Relaxed structures from a DFT study of the aqueous cleavage of the Ge-Si bond of GeH2(SiH3)-SiH3 (a cluster model of SiGe) by water (helped by NH3); 3 further explicit waters

They can include metastable forms and fragments. Learned potentials proposed many of the starting structures.

The reactants' complex (1 Ge, 19 H, 1 N, 4 O and 2 Si atoms, singlet), relaxed in B3LYP-D4 in a continuum of water:
27
pbc="F F F"
Si -0.801 1.228 2.296
Ge -1.997 0.224 0.485
Si -2.721 1.873 -1.088
O 0.015 -0.303 -2.951
N 0.932 -2.176 1.877
O 1.3 1.395 -1.226
O 2.224 -1.967 -2.195
O 2.422 -0.597 0.26
H -1.65 2.265 2.939
H 0.436 1.882 1.795
H -0.426 0.225 3.326
H -1.12 -0.835 -0.213
H -3.238 -0.507 1.047
H -3.33 1.24 -2.287
H -3.736 2.755 -0.454
H -1.578 2.715 -1.525
H -0.714 -0.716 -2.464
H 0.381 0.369 -2.324
H -0.016 -2.243 1.499
H 0.84 -1.851 2.843
H 1.302 -3.128 1.92
H 0.791 2.008 -0.677
H 1.69 0.738 -0.597
H 1.458 -1.472 -2.556
H 1.881 -1.168 0.904
H 3.268 -0.423 0.699
H 2.389 -1.529 -1.332

The products' complex (1 Ge, 19 H, 1 N, 4 O and 2 Si atoms, singlet), relaxed in B3LYP-D4 in a continuum of water:
27
pbc="F F F"
Si -1.068 -1.244 2.4
Ge -0.614 -1.799 0.119
Si -2.768 1.345 -1.528
O 0.562 1.864 0.669
N 0.972 -0.523 -3.101
O 2.224 1.274 2.767
O 0.661 -0.603 -0.424
O 2.97 -0.903 1.093
H -2.076 -2.191 2.941
H 0.178 -1.346 3.199
H -1.599 0.139 2.49
H -0.022 -3.212 -0.071
H -1.826 -1.625 -0.823
H -3.866 0.39 -1.818
H -1.591 1.02 -2.368
H -2.399 1.256 -0.095
H 0.555 0.976 0.222
H -0.36 2.02 0.925
H 1.81 -1.005 -3.433
H 1.036 0.443 -3.433
H 0.177 -0.946 -3.586
H 2.88 1.983 2.835
H 1.601 1.569 2.056
H -3.226 2.724 -1.834
H 0.781 -0.587 -1.436
H 2.188 -0.838 0.497
H 2.821 -0.18 1.738

An intermediate (1 Ge, 19 H, 1 N, 4 O and 2 Si atoms, singlet), relaxed in B3LYP-D4 in a continuum of water:
27
pbc="F F F"
Si 3.027 0.626 2.42
Ge 2.712 0.294 0.07
Si -0.875 0.135 2.407
O 0.917 0.203 -0.307
N -0.07 -1.809 -1.913
O -0.543 1.972 -1.736
O -2.857 1.004 -0.573
O -2.842 -1.536 -1.572
H 2.502 -0.52 3.201
H 4.492 0.735 2.663
H 2.379 1.884 2.865
H 3.231 1.464 -0.789
H 3.309 -1.031 -0.448
H -1.162 -1.157 3.162
H -0.607 1.023 3.615
H -2.338 0.55 2.201
H 0.365 0.165 0.555
H 0.214 -1.653 -2.886
H 0.358 -1.068 -1.296
H -1.116 -1.756 -1.839
H 0.253 -2.736 -1.619
H -0.487 1.716 -2.669
H 0.075 1.356 -1.263
H -2.601 0.893 0.362
H -2.056 1.395 -1.003
H -3.372 -1.542 -2.383
H -2.907 -0.608 -1.224
